First-principles data

## Ca1 S2 Sn2 Sr1 Te2 [P2/m, no. 10]
PET-OMat-S (machine-learned potential) results
remark: doubtful: the cell and its end members may not have kept one structure
energy of mixing from SrCaSn2Te4 and SrCaSn2S4 in the P2/m structure: 107.2 meV/atom